DFT results

GaPdNi in #8 by r2SCAN => states at the Fermi level per eV per atom of its element (Ni 3d) 0.63, states at the Fermi level per eV per atom of its element (Pd 4d) 0.16, states at the Fermi level per eV per atom of its element (Ga 4s) 0.042, states at the Fermi level per eV per atom of its element (Ga 4p) 0.22
Rh<sub>9</sub>NiMo<sub>2</sub> in #2 by r2SCAN => states at the Fermi level per eV per atom of its element (Mo 4d) 0.79, states at the Fermi level per eV per atom of its element (Ni 3d) 0.99, states at the Fermi level per eV per atom of its element (Rh 4d) 1.02
WTa<sub>8</sub> in #139 by r2SCAN => states at the Fermi level per eV per atom of its element (Ta 5d) 0.94, states at the Fermi level per eV per atom of its element (W 5d) 0.74
CrNi2Pt in P4/mmm by r2SCAN => states at the Fermi level per eV per atom of its element (Cr 3d) 0.91, states at the Fermi level per eV per atom of its element (Ni 3d) 0.90, states at the Fermi level per eV per atom of its element (Pt 5d) 0.46
La<sub>5</sub>SrAs<sub>6</sub> in #12 by r2SCAN+rVV10 => states at the Fermi level per eV per atom of its element (Sr 4d) 0.21, states at the Fermi level per eV per atom of its element (La 5d) 0.16, states at the Fermi level per eV per atom of its element (La 4f) 0.12, states at the Fermi level per eV per atom of its element (As 4s) 0.002, states at the Fermi level per eV per atom of its element (As 4p) 0.84
InZnHf in #187 by r2SCAN => states at the Fermi level per eV per atom of its element (Hf 5d) 0.72, states at the Fermi level per eV per atom of its element (Zn 3d) 0.012, states at the Fermi level per eV per atom of its element (In 5s) 0.012, states at the Fermi level per eV per atom of its element (In 5p) 0.095
In<sub>4</sub>Pd<sub>2</sub>YSr in #38 by r2SCAN => states at the Fermi level per eV per atom of its element (Sr 4d) 0.41, states at the Fermi level per eV per atom of its element (Y 4d) 0.85, states at the Fermi level per eV per atom of its element (Pd 4d) 0.15, states at the Fermi level per eV per atom of its element (In 5s) 0.067, states at the Fermi level per eV per atom of its element (In 5p) 0.44
BaNi2P2 in Fddd by r2SCAN => states at the Fermi level per eV per atom of its element (Ba 5d) 0.30, states at the Fermi level per eV per atom of its element (Ni 3d) 0.73, states at the Fermi level per eV per atom of its element (P 3p) 0.51
Al<sub>5</sub>Cu<sub>4</sub>Ca<sub>2</sub> in #69 by r2SCAN => states at the Fermi level per eV per atom of its element (Ca 3d) 0.29, states at the Fermi level per eV per atom of its element (Cu 3d) 0.072, states at the Fermi level per eV per atom of its element (Al 3p) 0.35
GeP4 in P21/c by r2SCAN => states at the Fermi level per eV per atom of its element (Ge 4s) 0.075, states at the Fermi level per eV per atom of its element (Ge 4p) 0.10, states at the Fermi level per eV per atom of its element (P 3p) 0.14
PtRh<sub>6</sub>Ni<sub>2</sub> in #12 by r2SCAN => states at the Fermi level per eV per atom of its element (Ni 3d) 1.20, states at the Fermi level per eV per atom of its element (Rh 4d) 1.29, states at the Fermi level per eV per atom of its element (Pt 5d) 0.84
ErAu3Al7 in R-3c by r2SCAN => states at the Fermi level per eV per atom of its element (Er 5d) 0.28, states at the Fermi level per eV per atom of its element (Au 5d) 0.035, states at the Fermi level per eV per atom of its element (Al 3p) 0.16
AlGaFe in #47 by r2SCAN => states at the Fermi level per eV per atom of its element (Fe 3d) 0.16, states at the Fermi level per eV per atom of its element (Ga 4s) 0.005, states at the Fermi level per eV per atom of its element (Ga 4p) 0.039, states at the Fermi level per eV per atom of its element (Al 3p) 0.038
Ru<sub>3</sub>NbTi<sub>2</sub> in #123 by r2SCAN => states at the Fermi level per eV per atom of its element (Ti 3d) 0.32, states at the Fermi level per eV per atom of its element (Nb 4d) 1.05, states at the Fermi level per eV per atom of its element (Ru 4d) 0.29
Ta<sub>2</sub>Co<sub>3</sub>S<sub>8</sub> in #55 by r2SCAN => states at the Fermi level per eV per atom of its element (Co 3d) 0.45, states at the Fermi level per eV per atom of its element (Ta 5d) 0.24, states at the Fermi level per eV per atom of its element (S 3p) 0.093
La2Rh4P3 in I-4m2 by r2SCAN => states at the Fermi level per eV per atom of its element (La 5d) 0.26, states at the Fermi level per eV per atom of its element (La 4f) 0.045, states at the Fermi level per eV per atom of its element (Rh 4d) 0.29, states at the Fermi level per eV per atom of its element (P 3p) 0.17
Sn<sub>3</sub>InCu<sub>4</sub>La<sub>2</sub> in #115 by r2SCAN => states at the Fermi level per eV per atom of its element (La 5d) 0.62, states at the Fermi level per eV per atom of its element (La 4f) 0.094, states at the Fermi level per eV per atom of its element (Cu 3d) 0.11, states at the Fermi level per eV per atom of its element (In 5s) 0.065, states at the Fermi level per eV per atom of its element (In 5p) 0.34, states at the Fermi level per eV per atom of its element (Sn 5s) 0.029
IrLaAsF in #129 by r2SCAN => states at the Fermi level per eV per atom of its element (La 5d) 0.22, states at the Fermi level per eV per atom of its element (La 4f) 0.041, states at the Fermi level per eV per atom of its element (Ir 5d) 0.16, states at the Fermi level per eV per atom of its element (As 4s) 0.001, states at the Fermi level per eV per atom of its element (As 4p) 0.10, states at the Fermi level per eV per atom of its element (F 2p) 0.008
ZnLa<sub>2</sub>Ge<sub>3</sub> in #25 by r2SCAN => states at the Fermi level per eV per atom of its element (La 5d) 0.48, states at the Fermi level per eV per atom of its element (La 4f) 0.078, states at the Fermi level per eV per atom of its element (Zn 3d) 0.009, states at the Fermi level per eV per atom of its element (Ge 4s) 0.048, states at the Fermi level per eV per atom of its element (Ge 4p) 0.14
BiPd<sub>2</sub>Zr<sub>2</sub> in #127 by r2SCAN => states at the Fermi level per eV per atom of its element (Zr 4d) 0.76, states at the Fermi level per eV per atom of its element (Pd 4d) 0.099, states at the Fermi level per eV per atom of its element (Bi 6s) 0.052, states at the Fermi level per eV per atom of its element (Bi 6p) 0.16
Ni<sub>2</sub>BaP<sub>3</sub> in #63 by r2SCAN => states at the Fermi level per eV per atom of its element (Ba 5d) 0.16, states at the Fermi level per eV per atom of its element (Ni 3d) 0.36, states at the Fermi level per eV per atom of its element (P 3p) 0.25
Pa<sub>9</sub>LiO<sub>20</sub> in #2 by r2SCAN => states at the Fermi level per eV per atom of its element (Pa 6d) 0.030, states at the Fermi level per eV per atom of its element (Pa 5f) 1.16, states at the Fermi level per eV per atom of its element (O 2p) 0.018
PrTe2Se in Cmcm by r2SCAN+rVV10 => states at the Fermi level per eV per atom of its element (Pr 5d) 0.025, states at the Fermi level per eV per atom of its element (Te 5s) 0.025, states at the Fermi level per eV per atom of its element (Te 5p) 0.26, states at the Fermi level per eV per atom of its element (Se 4p) 0.023
half-Heusler AuLiSb by r2SCAN => states at the Fermi level per eV per atom of its element (Au 5d) 0.21, states at the Fermi level per eV per atom of its element (Sb 5s) 0.025, states at the Fermi level per eV per atom of its element (Sb 5p) 0.84